Calculated properties

r2SCAN predicts that ZnAl2Ge (space group P4/mmm) has a volume per atom of 16.3 A^3/atom.

HSE06+D3 gives NbReS4 (space group Pmma) a volume per atom of 17.0 A^3/atom.

r2SCAN gives CaThNb2O8 (space group I-4) a volume per atom of 13.2 A^3/atom.

r2SCANh gives K2Hg2Sb2Te5Se (space group Pmn21) a volume per atom of 37.5 A^3/atom.

r2SCAN+rVV10 predicts that MgGe3Se4 (space group R3m) has a volume per atom of 22.0 A^3/atom.

SCAN predicts that Tl2Nb2O7 (space group Imma) has a volume per atom of 13.6 A^3/atom.

r2SCAN+U gives Zn3Mn5O8 (space group R-3m) a volume per atom of 10.5 A^3/atom.

HSE06 predicts that PbGa2O5 (space group Cmcm) has a volume per atom of 12.4 A^3/atom.

r2SCAN+rVV10 predicts that W2Ir3B5 (space group Imm2) has a volume per atom of 10.6 A^3/atom.

r2SCAN gives ordered MgSe0.2S0.8 (space group I4/mmm) a volume per atom of 18.2 A^3/atom.

r2SCAN gives Be2HfO4 (space group C222) a volume per atom of 8.6 A^3/atom.

r2SCAN+rVV10 predicts that TlScSe2 (space group R-3m) has a volume per atom of 25.6 A^3/atom.